r2SCAN meta-GGA run on Rh2As [Fm-3m], neutral As-on-Rh antisite, 24-atom cell finished: mean outward shift of the defect site's first shell of neighbours = 0.132 Å, largest shift of a host atom = 0.132 Å
DFT (PBE) run on Al4 As4 Ga1 Sb1 [Cm], neutral arsenic vacancy (site 4 of 4), calculated in a cell of 30 atoms finished: mean outward shift of the defect site's first shell of neighbours = -0.415 Å, largest shift of a host atom = 1.111 Å
DFT (PBEsol) run on Co1 Ni1 Si4 [P4/mmm], neutral silicon vacancy, calculated in a cell of 24 atoms finished: mean outward shift of the defect site's first shell of neighbours = -0.006 Å, largest shift of a host atom = 0.048 Å
DFT (PBEsol) run on Ge1 O4 Si1 [Cmmm], neutral germanium on the silicon site, calculated in a cell of 24 atoms finished: mean outward shift of the defect site's first shell of neighbours = 0.066 Å, largest shift of a host atom = 0.081 Å
DFT (PBEsol) run on Ge3 N8 Si3 [R3], neutral nitrogen vacancy (next to 3 Si), calculated in a cell of 28 atoms finished: mean outward shift of the defect site's first shell of neighbours = -0.007 Å, largest shift of a host atom = 0.127 Å
DFT (PBE) run on As1 Ca1 Fe2 P1 [I4mm], neutral phosphorus vacancy, calculated in a cell of 25 atoms (remark: doubtful) finished: mean outward shift of the defect site's first shell of neighbours = -0.153 Å, largest shift of a host atom = 0.158 Å
DFT (PBE) run on Be2YNbSi2 [P-3m1], neutral Be vacancy, 24-atom cell finished: mean outward shift of the defect site's first shell of neighbours = -0.132 Å, largest shift of a host atom = 0.141 Å
DFT (PBEsol) run on Zr2Nb3CN4 [Cm], neutral N vacancy (site 3 of 4), 30-atom cell finished: mean outward shift of the defect site's first shell of neighbours = 0.050 Å, largest shift of a host atom = 0.112 Å
r2SCAN meta-GGA run on Cd3 S2 Te2 Zn1 [Cmm2], neutral cadmium on the tellurium site, calculated in a cell of 32 atoms finished: mean outward shift of the defect site's first shell of neighbours = -0.157 Å, largest shift of a host atom = 0.846 Å
DFT (PBEsol) run on Al5 Ga1 Sb6 [Cm], neutral antimony vacancy (site 2 of 6), calculated in a cell of 36 atoms finished: mean outward shift of the defect site's first shell of neighbours = -0.435 Å, largest shift of a host atom = 0.872 Å
DFT (PBE) run on Ge1 Mg1 S1 Se1 [R3m], neutral germanium vacancy, calculated in a cell of 28 atoms finished: mean outward shift of the defect site's first shell of neighbours = 0.067 Å, largest shift of a host atom = 0.153 Å
DFT (PBE) run on Al1 Sb2 Sc1 [R3m], neutral aluminum vacancy, calculated in a cell of 28 atoms finished: mean outward shift of the defect site's first shell of neighbours = -0.103 Å, largest shift of a host atom = 0.638 Å
DFT (PBE) run on zinc blende InP, neutral phosphorus vacancy, calculated in a cell of 32 atoms finished: mean outward shift of the defect site's first shell of neighbours = -0.213 Å, largest shift of a host atom = 0.213 Å
DFT (PBEsol) run on Pt1 S4 Sn1 [Imma], neutral sulfur on the platinum site, calculated in a cell of 24 atoms finished: mean outward shift of the defect site's first shell of neighbours = 0.059 Å, largest shift of a host atom = 0.084 Å
DFT (PBEsol) run on Al1 Ga3 N4 [P3m1], neutral nitrogen vacancy (site 2 of 4), calculated in a cell of 32 atoms finished: mean outward shift of the defect site's first shell of neighbours = -0.071 Å, largest shift of a host atom = 0.079 Å
DFT (PBEsol) run on Ca1 O3 Ta1 [Pm-3m], neutral calcium vacancy, calculated in a cell of 40 atoms finished: mean outward shift of the defect site's first shell of neighbours = 0.102 Å, largest shift of a host atom = 0.102 Å
DFT (PBEsol) run on Mg4 N8 Si3 Sn1 [P-4], neutral magnesium vacancy (site 3 of 3), calculated in a cell of 32 atoms finished: mean outward shift of the defect site's first shell of neighbours = 0.125 Å, largest shift of a host atom = 0.125 Å
r2SCAN meta-GGA run on Ag1 Al1 [P4/mmm], neutral silver vacancy (next to 8 Ag and 4 Al), calculated in a cell of 24 atoms finished: mean outward shift of the defect site's first shell of neighbours = -0.031 Å, largest shift of a host atom = 0.072 Å
r2SCAN meta-GGA run on C1 Ge2 Si1 [P-4m2], neutral germanium vacancy, calculated in a cell of 32 atoms finished: mean outward shift of the defect site's first shell of neighbours = -0.092 Å, largest shift of a host atom = 0.546 Å
r2SCAN meta-GGA run on Ca1 Cd1 O6 Si2 [C2/c], neutral oxygen vacancy (site 1 of 3), calculated in a cell of 40 atoms finished: mean outward shift of the defect site's first shell of neighbours = -0.216 Å, largest shift of a host atom = 0.331 Å
r2SCAN meta-GGA run on C2 Si1 Ta1 [R3m], neutral tantalum vacancy, calculated in a cell of 28 atoms finished: mean outward shift of the defect site's first shell of neighbours = 0.093 Å, largest shift of a host atom = 0.096 Å
DFT-LDA run on MgAl2O4 spinel [Fd-3m], neutral aluminum vacancy, calculated in a cell of 28 atoms finished: mean outward shift of the defect site's first shell of neighbours = 0.196 Å, largest shift of a host atom = 0.221 Å
DFT (PBEsol) run on galena (PbS) [Fm-3m], neutral sulfur vacancy, calculated in a cell of 32 atoms finished: mean outward shift of the defect site's first shell of neighbours = -0.066 Å, largest shift of a host atom = 0.066 Å
DFT (PBEsol) run on C54 TiSi2 [Fddd], neutral Ti vacancy, 36-atom cell finished: mean outward shift of the defect site's first shell of neighbours = -0.039 Å, largest shift of a host atom = 0.126 Å